rev-vdW-DF2//r2SCAN+rVV10 predicts that the reaction O-H* + SiMe3(NEt2) → O-SiMe3* + HNEt2 (SiMe3(NEt2) = (diethylamino)trimethylsilane) on amorphous SiO2 film surface with an areal OH density of 4.1/nm² (1.45 nm² surface unit cell) (remark: r2SCAN+rVV10 missed its lab check on barriers; one patch of a glass that a learned potential made; the reference surface relaxed to a lower form; the slab has a lower form) has a ΔE_TS (vs. separated reactants) of -0.60 eV and a maximum barrier from a local minimum on the reaction path of 0.68 eV.

HSE06-D3(BJ)//r2SCAN+rVV10 predicts that the etch step (*N)2SiF2 + HF(g) + NH3(g) → (*N)SiF3 + *NH + NH3(g) (HF breaking the Si-N back bond, with NH3 as the proton's relay; once the site has reacted with 1 HF) on amorphous Si3N4 with 4.3 F and 4.3 NH per nm² (at the Si that starts bonded to F at 1.58, F at 1.58, N at 1.72 and N at 1.74 Å, whose 1.72 Å bond breaks, 1.16 nm² cell) (remark: r2SCAN+rVV10 missed its lab check on barriers; a higher saddle may lie on the way; its edge-sharing tetrahedra may be unusually reactive; one patch of a glass that a learned potential made; one site of one small amorphous model; the surface is metastable, as it has a lower form) has a transition state energy E_TS referenced to the free reactants of -0.35 eV and an E_a,rev (from adsorbed products) of 1.00 eV.

rev-vdW-DF2//r2SCAN+rVV10 predicts that the reaction Ru(chd)(CO)3 → C9H7O3Ru* + H* (by C-H scission; Ru(chd)(CO)3 = tricarbonyl(1,3-cyclohexadiene)ruthenium) at a full inhibitor layer of (dimethylamino)trimethylsilane (bound by SiMe3(NMe2) → SiC5H14N* + ½ H2; 1.9 per nm²) on bare Ru(0001) (1.57 nm² cell) (remark: not checked against measurements; the inhibitors move aside, over an unknown barrier; the top may be a constrained point on the way into the layer) has a ΔE_TS (vs. separated reactants) of 0.80 eV and an E_TS(inhibited) − E_TS(uninhibited), each at its best site of 3.20 eV.

rev-vdW-DF2//r2SCAN+rVV10 predicts that the reaction MoOCl4 → MoOCl3* + Cl* on amorphous Al2O3 with 7.2 OH per nm² (1.11 nm² cell) (remark: r2SCAN+rVV10 missed its lab check on barriers; one patch of a glass that a learned potential made; the saddle may be that of another motion; the slab has a lower form) has a ΔE_TS (vs. separated reactants) of -0.12 eV.

rev-vdW-DF2//r2SCAN+rVV10 gives the reaction O-[C4H12NSi]* + Hf(NMe2)4 → O-Hf(NMe2)3* + [C4H12NSi]NMe2 (Hf(NMe2)4 = tetrakis(dimethylamido)hafnium) at a full inhibitor layer of bis(dimethylamino)dimethylsilane (bound by SiMe2(NMe2)2 + H* → SiC4H12N* + C2H7N; 1.7 per nm²) on amorphous HfO2 film surface with an areal OH density of 6.7/nm² (1.19 nm² surface unit cell) (remark: not checked against measurements; a higher saddle may lie on the way; an unconfirmed saddle; one patch of a glass that a learned potential made; other bonds change too) a ΔE_TS (vs. separated reactants) of 1.04 eV and an activation barrier from the adsorbed state of 1.78 eV.

r2SCAN+rVV10 predicts that the reaction HfCp(NMe2)3 → C11H22HfN3* + H* (by C-H scission; HfCp(NMe2)3 = (cyclopentadienyl)tris(dimethylamido)hafnium) at a full inhibitor layer of hexanethiol (bound by HexSH → C6H13S* + ½ H2; 6.1 per nm²), less one molecule per cell, on clean (110) surface of tungsten (1.48 nm² surface unit cell) (remark: not checked against measurements; from a constrained structure, not a true saddle; the inhibitors move aside, over an unknown barrier; the reference layer relaxed to a lower form) has a ΔE_TS (vs. separated reactants) of 4.88 eV, an activation barrier from the adsorbed state of 5.66 eV and an E_TS(inhibited) − E_TS(uninhibited), each at its best site of 8.10 eV.